Calculated properties

formula  case  method  remark  result
gaseous SiCl3(O2CH)⁻  doublet, anion of: trichloro(formato)silane  ωB97X-D3(BJ)  -  zero-point energy 0.777 eV; lowest harmonic wavenumber 71 cm-1; highest harmonic wavenumber 3058 cm-1
gaseous SnH2(OMe)2⁺  doublet, cation of: dihydridodimethoxotin  ωB97X-D3(BJ)  -  zero-point energy 2.578 eV
gaseous SnMe2(OH)⁻  singlet, anion of: hydroxodimethyltin  ωB97X-D3(BJ)  -  zero-point energy 2.238 eV
gaseous SiCl3(OiPr)  name: trichloro(isopropoxy)silane  ωB97X-D3(BJ)  -  zero-point energy 2.875 eV
gaseous Ti(NH2)3(NMe2)⁻  doublet, anion of: triamido(dimethylamido)titanium  ωB97X-D3(BJ)  -  zero-point energy 4.156 eV
gaseous BH(NEt2)⁻  singlet, anion of: (diethylamido)hydridoboron  ωB97X-D3(BJ)  the ion is at best metastable  zero-point energy 4.063 eV
gaseous Co(CO)(NO)(NCMe)  name: (acetonitrile)(carbonyl)(nitrosyl)cobalt  ωB97X-D3(BJ)  -  zero-point energy 1.688 eV
gaseous SO(OH)2⁺  doublet, cation of: sulfurous acid  ωB97X-D3(BJ)  -  zero-point energy 0.904 eV; lowest harmonic wavenumber 180 cm-1; highest harmonic wavenumber 3670 cm-1
gaseous SiF2BrI  name: bromodifluoroiodosilane  ωB97X-D3(BJ)  -  zero-point energy 0.236 eV; lowest harmonic wavenumber 100 cm-1; highest harmonic wavenumber 975 cm-1
gaseous CH2FCH=CH2⁺  doublet, cation of: 3-fluoropropene  ωB97X-D3(BJ)  -  zero-point energy 1.912 eV
gaseous Ru(C6H6)(C4H6)  name: (benzene)(butadiene)ruthenium  ωB97X-D3(BJ)  -  zero-point energy 5.254 eV
gaseous MoCl4(NEt2)  name: tetrachloro(diethylamido)molybdenum  ωB97X-D3(BJ)  -  zero-point energy 3.981 eV
gaseous FeH2(CO)⁻  quartet, anion of: carbonyldihydridoiron  ωB97X-D3(BJ)  -  zero-point energy 0.434 eV; lowest harmonic wavenumber 180 cm-1; highest harmonic wavenumber 1949 cm-1
gaseous Se(SiMe3)2⁺  doublet, cation of: bis(trimethylsilyl)selenium  ωB97X-D3(BJ)  -  zero-point energy 6.142 eV
gaseous SnH2(PMe3)⁺  doublet, cation of: dihydrido(trimethylphosphine)tin  ωB97X-D3(BJ)  -  zero-point energy 3.490 eV
gaseous Al(MeCp)  name: (methylcyclopentadienyl)aluminium  ωB97X-D3(BJ)  -  zero-point energy 3.062 eV